Relaxed structures from a DFT study of interstitial Li at the threading screw (c-type) dislocation in AlN (P63mc)

They can include metastable forms and reference structures, such as a clean host or a free molecule. Learned potentials proposed many of the starting structures, and made any amorphous part.

The defect in the dipole's cell (Al336LiN336, net moment 1 μB), relaxed in r2SCAN:
673
Lattice="17.0646 -18.8737 2.4891 20.2065 18.8737 -2.4891 0 0 9.9566" pbc="T T T"
N 26.642 11.697 -1.425
N 17.371 11.674 -1.281
N 20.457 11.692 -1.182
N 23.55 11.702 -1.232
N 15.822 14.34 -1.202
Al 14.231 9.873 -0.984
N 18.903 14.403 -1.039
N 22.003 14.406 -1.019
Al 26.666 9.893 -0.893
Al 15.808 7.213 -0.815
Al 25.109 7.202 -0.795
Al 18.909 7.181 -0.655
Al 22.014 7.184 -0.652
Al 17.355 9.876 -0.738
Al 23.559 9.893 -0.702
Al 15.792 12.537 -0.75
Al 25.117 12.585 -0.672
N 20.444 17.105 -0.74
Al 17.359 4.497 -0.574
Al 20.457 9.882 -0.646
Al 18.901 12.578 -0.578
Al 22.007 12.584 -0.554
Al 20.467 4.484 -0.51
Al 17.338 15.261 -0.414
Al 20.451 15.273 -0.338
N 34.344 1.809 -0.186
N 4.91 4.5 -0.089
Al 1.795 0.883 0.127
Al 4.895 0.883 0.113
N 7.98 4.61 0.111
Al 14.116 -0.918 0.186
Al 35.948 0.882 0.195
N 9.337 2.072 0.18
N 32.843 4.521 0.233
N 27.85 -2.16 0.316
Al 7.942 0.928 0.262
N 31.122 1.792 0.259
Al 32.797 0.868 0.391
N 9.599 7.204 0.419
Al 15.766 -3.576 0.48
Al 25.031 -3.615 0.491
Al 6.452 3.593 0.498
N 11.066 -4.489 0.597
Al 29.627 -1.504 0.645
N 11.162 4.501 0.596
N 29.732 4.562 0.635
N 11.155 9.906 0.576
Al 11.07 1.503 0.674
N 29.763 -4.553 0.777
Al 12.665 -3.518 0.818
Al 7.978 6.343 0.822
N 12.71 7.207 0.776
N 28.185 7.225 0.838
Al 26.564 -6.399 0.931
Al 28.044 -3.896 0.946
N 28.12 1.921 0.942
Al 31.319 3.617 0.945
Al 9.45 3.768 0.894
N 14.253 9.913 0.917
N 12.88 1.961 1.034
N 26.583 4.561 1.016
N 26.628 9.897 1.006
N 7.978 -4.474 1.057
N 14.287 4.554 1.095
N 15.819 7.213 1.086
N 25.066 7.221 1.1
N 15.801 12.613 1.141
Al 11.132 -6.272 1.174
N 31.376 -1.918 1.187
N 9.563 -1.728 1.229
Al 11.12 6.3 1.18
N 18.904 7.181 1.245
N 21.99 7.192 1.25
N 17.36 9.901 1.159
N 23.533 9.91 1.198
N 25.086 12.606 1.229
Al 9.572 -8.974 1.305
N 17.353 4.472 1.326
N 23.531 4.497 1.3
Al 29.784 6.338 1.252
Al 12.671 8.998 1.346
N 20.448 9.897 1.254
N 18.903 12.607 1.32
N 21.993 12.607 1.345
Al 29.734 -6.328 1.358
N 4.899 -4.468 1.358
N 25.053 1.836 1.409
Al 28.188 3.723 1.432
N 20.449 4.47 1.392
Al 28.22 9.008 1.443
Al 8.015 -6.289 1.547
Al 9.565 -3.609 1.513
N 6.428 -1.769 1.541
Al 29.641 1.129 1.536
Al 14.214 11.705 1.526
N 17.354 15.314 1.477
N 15.778 1.748 1.562
N 18.888 1.765 1.631
N 21.993 1.766 1.603
Al 12.711 3.68 1.559
Al 14.241 6.341 1.582
Al 26.648 6.343 1.579
Al 15.787 9.006 1.644
N 20.447 15.304 1.56
Al 31.308 -3.635 1.746
N 3.347 -1.768 1.697
N 34.375 -1.76 1.744
Al 25.099 9.002 1.693
Al 26.651 11.665 1.659
Al 17.341 6.292 1.807
Al 23.552 6.301 1.81
Al 18.897 8.982 1.807
Al 22.001 8.989 1.823
Al 17.34 11.686 1.793
Al 23.552 11.69 1.846
Al 15.759 14.402 1.832
Al 6.468 -3.604 1.925
N 20.39 -0.932 1.928
N 23.427 -0.943 1.902
N 26.232 -0.777 1.859
Al 15.783 3.604 1.902
Al 25.102 3.636 1.855
Al 20.452 6.284 1.885
Al 20.448 11.683 1.895
N 17.292 -0.931 1.964
N 1.789 0.923 2.027
N 4.897 0.93 2.018
Al 26.63 1.022 1.967
Al 18.897 3.594 2.042
Al 22.009 3.592 2.022
Al 18.889 14.377 2.042
Al 3.356 -3.599 2.1
N 14.092 -0.974 2.106
N 29.148 -0.6 2.077
N 7.948 0.945 2.127
N 35.939 0.928 2.09
Al 22.002 14.379 2.059
N 18.862 -3.618 2.233
N 21.967 -3.629 2.241
Al 7.881 -0.882 2.235
Al 10.668 -0.704 2.209
Al 14.148 0.946 2.175
Al 23.562 0.899 2.232
Al 27.713 -1.758 2.308
Al 17.328 0.908 2.309
Al 20.446 0.902 2.312
N 32.768 0.937 2.292
Al 20.452 17.071 2.33
N 18.862 -14.382 2.357
N 20.42 -6.309 2.425
N 15.749 -3.616 2.374
N 25.076 -3.62 2.374
Al 32.737 -0.974 2.406
Al 1.796 -0.91 2.416
Al 4.892 -0.91 2.358
Al 35.947 -0.911 2.445
N 10.982 1.011 2.44
N 6.47 3.619 2.403
N 15.741 -14.377 2.459
N 17.312 -11.691 2.528
N 20.421 -11.689 2.497
N 18.868 -8.997 2.52
N 17.314 -6.302 2.481
N 23.535 -6.319 2.524
N 23.52 -11.657 2.619
N 15.766 -8.998 2.632
N 21.974 -8.993 2.556
Al 18.855 -1.785 2.632
Al 21.931 -1.789 2.63
N 14.205 -11.669 2.702
N 14.209 -6.33 2.684
N 12.636 -3.671 2.723
Al 15.738 -1.766 2.711
Al 24.933 -1.758 2.74
Al 3.347 1.778 2.703
N 8.023 6.321 2.721
N 25.096 -9.002 2.75
N 26.638 -6.306 2.827
N 28.128 -3.558 2.82
Al 6.433 1.783 2.792
N 9.554 3.697 2.753
N 31.332 3.739 2.828
Al 17.313 -15.297 2.911
Al 20.416 -15.299 2.88
N 12.649 -8.975 2.882
Al 20.415 -4.489 2.888
Al 34.391 1.763 2.863
N 11.094 -11.649 2.988
Al 17.322 -4.48 2.95
Al 23.515 -4.49 2.968
Al 4.903 4.477 2.986
Al 14.209 -15.293 3.089
Al 18.87 -12.602 3.05
Al 21.965 -12.595 3.095
Al 17.328 -9.9 3.15
Al 20.418 -9.896 3.113
Al 18.873 -7.191 3.063
Al 21.964 -7.188 3.091
N 11.085 -6.288 3.075
Al 9.495 1.852 3.059
N 11.161 6.276 3.08
N 29.761 6.374 3.148
Al 15.771 -12.595 3.154
Al 23.506 -9.88 3.234
N 9.537 -8.97 3.204
Al 15.787 -7.201 3.188
Al 14.241 -4.529 3.167
Al 7.975 4.517 3.241
N 12.71 8.972 3.245
Al 14.23 -9.881 3.328
Al 25.054 -7.201 3.289
N 29.762 -6.212 3.259
Al 26.579 -4.474 3.282
Al 12.725 -1.95 3.309
N 28.124 3.898 3.314
Al 32.918 4.561 3.298
N 28.193 9.023 3.342
Al 12.676 -12.565 3.392
N 7.954 -6.316 3.447
N 9.421 -3.714 3.382
N 29.645 1.505 3.38
Al 31.392 1.99 3.392
N 14.265 11.679 3.422
Al 26.631 -9.879 3.495
Al 12.681 -7.186 3.472
N 12.679 3.527 3.456
N 14.254 6.273 3.476
N 26.604 6.385 3.479
Al 9.565 7.183 3.488
N 15.81 8.976 3.542
Al 11.128 -9.868 3.615
Al 28.176 -7.169 3.629
N 25.076 9.018 3.593
N 26.634 11.688 3.559
Al 11.101 -4.501 3.663
N 31.302 -3.426 3.681
Al 11.079 4.493 3.693
Al 29.798 4.592 3.704
N 17.355 6.265 3.706
N 23.541 6.278 3.714
N 18.912 8.967 3.706
N 22 8.983 3.725
Al 11.121 9.876 3.654
N 17.378 11.664 3.688
N 23.547 11.708 3.747
N 15.86 14.345 3.717
Al 9.567 -7.191 3.83
Al 29.672 -4.381 3.839
N 6.424 -3.569 3.834
N 10.961 -1.365 3.8
Al 28.898 -0.157 3.814
N 26.803 1.038 3.782
N 15.797 3.562 3.794
N 25.103 3.585 3.765
N 20.454 6.264 3.785
N 20.459 11.688 3.796
N 18.901 3.567 3.94
N 22.005 3.559 3.922
Al 12.667 7.184 3.865
Al 28.219 7.233 3.91
N 18.92 14.391 3.943
N 3.335 -3.568 3.999
Al 14.228 9.875 3.992
N 22.012 14.406 3.96
N 7.898 -0.863 4.081
N 14.142 0.868 4.09
N 23.6 0.853 4.137
Al 28.092 2.253 4.072
Al 14.211 4.485 4.149
Al 26.611 4.635 4.135
Al 26.659 9.892 4.09
Al 7.966 -4.585 4.175
Al 9.286 -2.048 4.21
N 17.327 0.876 4.202
N 20.458 0.874 4.213
Al 15.785 7.183 4.161
Al 25.084 7.236 4.19
Al 17.351 9.865 4.235
Al 15.811 12.54 4.203
N 20.491 17.105 4.232
N 1.793 -0.877 4.313
N 4.877 -0.876 4.257
N 35.967 -0.866 4.335
N 32.832 -0.844 4.337
Al 12.484 1.768 4.252
Al 18.899 7.174 4.321
Al 22.004 7.184 4.329
Al 20.452 9.879 4.331
Al 23.55 9.903 4.279
Al 25.116 12.589 4.307
Al 4.9 -4.497 4.437
Al 17.332 4.485 4.402
Al 23.567 4.483 4.385
Al 18.905 12.569 4.4
Al 22.007 12.586 4.425
N 18.887 -1.815 4.531
N 21.979 -1.823 4.531
Al 25.221 1.746 4.503
Al 20.46 4.479 4.469
N 25.029 -1.925 4.59
N 15.806 -1.821 4.605
N 3.369 1.805 4.603
Al 15.729 1.801 4.583
Al 17.365 15.262 4.551
Al 20.466 15.274 4.634
Al 6.431 -1.805 4.679
N 6.511 1.805 4.692
Al 18.895 1.799 4.699
Al 22.047 1.78 4.67
N 17.309 -15.267 4.81
N 20.421 -15.268 4.78
N 17.328 -4.509 4.849
N 20.432 -4.514 4.787
Al 3.347 -1.806 4.781
Al 34.404 -1.796 4.775
Al 31.294 -1.711 4.848
N 34.418 1.827 4.765
N 18.871 -12.586 4.95
N 23.547 -4.555 4.868
N 9.693 1.852 4.916
N 4.931 4.487 4.888
N 14.197 -15.262 4.984
N 21.98 -12.58 4.996
N 17.324 -9.901 5.049
N 20.426 -9.897 5.014
N 18.876 -7.204 4.963
N 21.981 -7.211 4.991
Li 26.681 -1.101 5.024
Al 17.353 -0.882 5.038
Al 20.444 -0.889 5.013
Al 23.572 -0.921 5.018
N 15.76 -12.577 5.054
N 23.535 -9.891 5.131
N 15.785 -7.224 5.087
N 14.267 -4.606 5.062
N 12.915 -2.065 5.141
Al 1.812 0.884 5.106
Al 4.929 0.879 5.101
N 8.054 4.505 5.131
Al 17.303 -17.095 5.225
N 14.213 -9.868 5.227
N 25.096 -7.226 5.184
N 26.699 -4.537 5.186
Al 14.313 -0.922 5.214
Al 8.123 0.92 5.192
Al 35.98 0.886 5.173
N 31.446 2.013 5.241
N 32.89 4.588 5.2
N 12.667 -12.52 5.286
Al 18.889 -3.581 5.312
Al 21.989 -3.593 5.308
N 29.802 -0.604 5.336
Al 18.87 -14.4 5.435
N 26.668 -9.895 5.392
N 12.652 -7.188 5.374
Al 15.795 -3.591 5.44
Al 32.91 0.927 5.382
N 9.609 7.177 5.385
Al 15.773 -14.395 5.535
N 11.101 -9.853 5.514
N 28.233 -7.202 5.526
Al 20.427 -6.287 5.504
Al 25.059 -3.592 5.459
Al 6.474 3.573 5.491
Al 17.33 -11.699 5.606
Al 20.42 -11.698 5.575
Al 18.878 -8.992 5.598
Al 21.965 -8.993 5.637
Al 17.339 -6.285 5.556
Al 23.515 -6.306 5.613
N 11.089 -4.488 5.561
Al 11.187 -1.489 5.647
N 11.182 4.492 5.587
N 29.754 4.545 5.617
N 11.153 9.854 5.552
Al 23.507 -11.684 5.705
Al 15.797 -8.996 5.714
N 9.539 -7.179 5.73
Al 14.245 -11.66 5.78
Al 25.069 -9.012 5.826
Al 14.271 -6.336 5.778
N 29.788 -4.446 5.762
Al 9.58 3.522 5.813
Al 8.014 6.28 5.792
N 12.709 7.178 5.762
N 28.189 7.228 5.812
Al 26.607 -6.341 5.885
Al 12.803 -3.76 5.851
Al 29.828 1.277 5.852
N 28.112 1.952 5.916
N 14.266 9.861 5.891
Al 12.686 -8.973 5.961
N 9.377 -1.949 6.021
Al 31.4 3.715 5.967
N 14.278 4.481 6.032
N 26.625 4.551 6.036
N 26.641 9.914 5.989
Al 11.143 -11.639 6.074
Al 11.132 -6.286 6.139
N 7.966 -4.537 6.078
Al 28.111 -3.802 6.145
N 15.819 7.177 6.058
N 25.079 7.218 6.088
N 17.377 9.858 6.134
N 15.855 12.508 6.104
N 12.697 1.739 6.191
Al 11.116 6.272 6.17
Al 29.782 6.332 6.222
N 18.915 7.166 6.222
N 22.006 7.176 6.23
N 20.459 9.886 6.233
N 23.542 9.91 6.178
N 25.1 12.616 6.205
Al 9.577 -8.971 6.282
Al 29.741 -6.304 6.313
N 4.901 -4.461 6.336
N 23.57 4.45 6.285
N 17.361 4.468 6.305
Al 12.675 8.967 6.324
N 18.918 12.588 6.302
N 22.004 12.606 6.324
N 25.198 1.666 6.424
N 20.468 4.457 6.371
Al 28.227 9.012 6.421
Al 8.011 -6.328 6.55
Al 9.545 -3.668 6.538
N 15.831 1.772 6.487
Al 12.69 3.616 6.488
Al 28.212 3.685 6.495
Al 14.238 6.29 6.537
Al 14.245 11.636 6.502
N 17.368 15.284 6.461
N 20.464 15.302 6.534
N 6.481 -1.74 6.575
N 22.046 1.739 6.577
N 18.92 1.761 6.602
Al 26.66 6.339 6.572
Al 15.796 8.971 6.618
Al 26.676 11.696 6.637
N 31.624 -1.862 6.707
N 3.373 -1.763 6.682
N 34.527 -1.773 6.672
Al 25.11 9.006 6.674
Al 31.388 -3.691 6.778
Al 25.153 3.544 6.806
Al 17.349 6.283 6.785
Al 23.572 6.273 6.785
Al 18.912 8.963 6.787
Al 22.014 8.979 6.801
Al 17.373 11.631 6.774
Al 23.567 11.693 6.824
Al 6.475 -3.598 6.905
N 23.603 -0.98 6.918
N 17.351 -0.932 6.942
N 20.457 -0.937 6.912
Al 15.793 3.604 6.88
Al 20.464 6.273 6.863
Al 20.464 11.674 6.874
Al 15.859 14.238 6.853
Al 26.786 0.738 6.981
N 1.813 0.925 7.007
N 4.939 0.933 6.996
Al 18.91 3.59 7.016
Al 22.03 3.571 6.999
Al 18.915 14.365 7.016
Al 22.019 14.378 7.037
N 17.314 -17.064 7.126
Al 3.365 -3.595 7.082
N 26.962 -1.254 7.107
N 14.308 -0.936 7.078
N 35.971 0.93 7.08
N 8.148 0.979 7.113
N 18.884 -3.619 7.212
N 21.996 -3.642 7.208
Al 8.115 -0.942 7.18
Al 30.178 -0.758 7.194
Al 11.577 0.731 7.172
Al 14.374 0.889 7.187
Al 23.612 0.865 7.226
N 18.874 -14.382 7.335
N 15.776 -3.618 7.346
Al 4.935 -0.907 7.34
Al 17.372 0.908 7.282
Al 20.479 0.897 7.289
N 32.882 0.941 7.264
Al 20.479 17.063 7.319
N 15.761 -14.366 7.436
N 20.428 -6.313 7.404
N 25.113 -3.729 7.36
N 11.281 -0.985 7.404
Al 1.829 -0.908 7.396
Al 33.074 -0.892 7.421
Al 36.028 -0.911 7.431
N 6.49 3.614 7.387
N 17.32 -11.688 7.507
N 20.43 -11.697 7.476
N 18.874 -9 7.499
N 21.979 -9.011 7.536
N 17.324 -6.304 7.457
N 23.534 -6.346 7.511
N 23.539 -11.698 7.6
N 15.773 -8.99 7.613
Al 25.17 -1.871 7.617
Al 18.901 -1.787 7.612
Al 22.011 -1.805 7.592
N 14.22 -11.646 7.68
N 25.092 -9.042 7.721
N 14.226 -6.316 7.678
N 12.697 -3.686 7.709
Al 15.818 -1.783 7.731
N 29.793 1.004 7.725
Al 3.372 1.78 7.678
Al 6.503 1.766 7.728
N 9.608 3.679 7.718
N 8.033 6.328 7.684
N 26.638 -6.409 7.772
Al 17.325 -15.295 7.889
Al 20.43 -15.302 7.857
N 12.653 -8.966 7.861
Al 17.339 -4.485 7.925
Al 20.432 -4.49 7.864
Al 34.425 1.791 7.867
N 31.323 3.651 7.863
Al 18.876 -12.603 8.03
N 11.102 -11.64 7.976
Al 18.878 -7.192 8.042
N 11.09 -6.263 8.04
Al 23.516 -4.518 7.951
N 28.205 -3.856 7.966
Al 12.759 -1.841 8.011
Al 4.913 4.47 7.968
Al 14.229 -15.276 8.056
Al 15.779 -12.587 8.131
Al 21.973 -12.609 8.076
Al 17.332 -9.898 8.13
Al 20.42 -9.904 8.093
Al 21.962 -7.206 8.073
N 11.162 6.294 8.072
N 29.744 6.314 8.121
Al 23.509 -9.914 8.21
N 9.541 -8.953 8.183
Al 15.797 -7.196 8.176
N 29.785 -6.363 8.21
Al 14.272 -4.513 8.194
Al 8.002 4.529 8.171
N 12.71 8.978 8.224
Al 14.236 -9.868 8.31
Al 25.045 -7.254 8.262
Al 26.542 -4.641 8.295
Al 31.308 1.824 8.265
Al 9.519 1.955 8.303
Al 32.907 4.519 8.298
N 28.195 9.003 8.32
Al 12.699 -12.534 8.378
Al 12.684 -7.176 8.446
N 7.996 -6.259 8.445
N 9.576 -3.511 8.436
Al 28.137 -2.083 8.396
N 28.196 3.594 8.374
N 12.827 3.725 8.358
N 14.293 6.327 8.438
N 14.261 11.665 8.408
Al 26.626 -9.914 8.471
N 26.641 6.304 8.464
Al 9.564 7.183 8.473
N 15.821 8.991 8.52
Al 11.129 -9.86 8.598
Al 28.176 -7.237 8.608
N 31.433 -3.841 8.618
N 25.092 8.998 8.571
Al 11.116 9.867 8.633
Al 11.175 -4.484 8.66
N 25.101 3.55 8.702
Al 11.148 4.504 8.652
Al 29.788 4.528 8.704
N 17.367 6.275 8.688
N 23.552 6.269 8.684
N 18.916 8.973 8.688
N 22.005 8.981 8.701
Al 9.585 -7.174 8.821
N 6.457 -3.554 8.795
N 29.851 -1.49 8.803
N 11.286 1.38 8.775
N 15.825 3.576 8.789
N 20.461 6.266 8.764
Al 12.682 7.196 8.832
Al 29.781 -4.617 8.856
N 26.672 0.785 8.906
N 18.915 3.567 8.916
N 22.009 3.557 8.898
Al 28.223 7.209 8.896
N 3.356 -3.568 8.98
N 14.347 0.871 9.035
Al 28.312 1.786 8.998
Al 8.049 -4.476 9.132
N 8.121 -0.861 9.094
N 23.562 0.848 9.124
Al 26.66 4.512 9.09
Al 14.289 4.589 9.147
Al 9.792 -1.758 9.249
N 4.935 -0.874 9.233
N 17.372 0.875 9.181
N 20.459 0.87 9.189
Al 12.965 2.055 9.178
Al 31.569 -2.083 9.264
N 1.816 -0.879 9.295
N 32.969 -0.87 9.269
N 35.994 -0.882 9.332
Al 4.931 -4.487 9.412
Al 23.576 4.484 9.353
N 24.992 -1.912 9.493
N 18.851 -1.818 9.51
N 21.942 -1.843 9.483
Al 25.146 1.801 9.478
Al 6.539 -1.798 9.594
N 15.723 -1.808 9.632
N 3.344 1.808 9.577
N 6.437 1.823 9.624
Al 15.826 1.807 9.621
Al 18.915 1.801 9.686
Al 22.026 1.79 9.659
N 17.316 -15.263 9.789
N 20.431 -15.266 9.757
N 17.298 -4.503 9.827
N 20.411 -4.515 9.764
N 23.512 -4.545 9.849
Al 3.385 -1.804 9.753
Al 34.452 -1.82 9.805
N 18.87 -12.583 9.929
N 18.862 -7.201 9.942
N 12.54 -1.848 9.868
N 14.207 -15.255 9.958
N 15.759 -12.573 10.032
N 21.981 -12.588 9.976
N 17.314 -9.892 10.029
N 20.42 -9.898 9.993
N 21.967 -7.213 9.97
Al 17.309 -0.882 10.026
Al 20.415 -0.894 9.985
Al 23.487 -0.919 9.964
Al 26.424 -0.897 9.997
N 23.523 -9.904 10.107
N 15.757 -7.198 10.072
N 14.184 -4.508 10.085
Al 17.325 -17.089 10.206
N 14.203 -9.873 10.208
N 25.063 -7.27 10.159
N 26.545 -4.693 10.157
N 12.656 -12.552 10.276
N 12.634 -7.184 10.344
Al 18.866 -3.582 10.29
Al 21.958 -3.593 10.296
Al 18.876 -14.398 10.413
N 26.66 -9.903 10.374
Al 15.776 -14.388 10.513
N 11.093 -9.868 10.494
N 28.211 -7.224 10.515
Al 17.323 -6.279 10.539
Al 20.415 -6.287 10.482
Al 17.327 -11.693 10.585
Al 20.42 -11.699 10.554
Al 18.871 -8.989 10.577
Al 21.961 -8.995 10.614
Al 23.505 -6.31 10.583
Al 23.509 -11.691 10.676
Al 15.782 -8.984 10.693
N 9.541 -7.177 10.717
Al 14.227 -6.286 10.75
Al 14.235 -11.67 10.761
Al 25.054 -9.031 10.807
Al 12.677 -8.972 10.939
Al 11.127 -11.664 11.047
N 17.29 -17.066 12.106
